r²SCAN run on NaCuHgHfO₄ (P2/c) finished: crystallographic density D_x = 7.49 g/cm3, energy above the lowest-energy combination of other phases = 57 meV/atom, cohesive energy = 4.86 eV per atom
PBEsol run on NaY₃CuAu₃Si₄ (P6₃/mmc) finished: shear modulus G = 38 GPa, Young's modulus of elasticity = 99 GPa